First-principles data

| compound | system | theory | remark | relative energy of the upright or heaped isomer with respect to the flat-lying isomer [eV] |
|---|---|---|---|---|
| a 4-atom Fe cluster on bare ZrN(100) | unreacted with the surface | RPBE | the same calculation in r2SCAN+rVV10 missed its lab check; its magnetic state differs between methods | 0.07 |
| Co_2 on TiN(111) covered by a full O layer at the positions of the next N, H attached to one O out of three | non-reacted adsorption configuration | r²SCAN+rVV10 | this method missed its lab check; rests on an intact structure that is metastable against reacting with the surface; an idealized termination | 0.15 |
| Re_4/GaN(10-10) (clean surface) | non-reacted adsorption configuration | HSE06+D3(BJ)//r²SCAN+rVV10 | the same calculation in r2SCAN+rVV10 missed its lab check | 0.54 |
| Bi_n cluster (n = 3) on a clean wurtzite ZnO(10-10) slab | non-reacted adsorption configuration | r²SCAN+rVV10 | this method missed its lab check | 0.90 |
| a 6-atom Sn cluster on monolayer 1T-HfS2 | unreacted with the surface | DFT (PBEsol) | the same calculation in r2SCAN+rVV10 missed its lab check | -0.31 |
| Sn_4/TaC(100) (clean surface) | non-reacted adsorption configuration | r²SCAN+rVV10 | this method missed its lab check | 0.57 |
| Zn ad-cluster of 2 atoms on Cu(111) | non-reacted adsorption configuration | RPBE | the same calculation in r2SCAN+rVV10 missed its lab check | 0.38 |
| Sn_6 cluster on monolayer WS2 | non-reacted adsorption configuration | DFT (PBEsol) | the same calculation in r2SCAN+rVV10 missed its lab check; the flat form isn't level | -1.14 |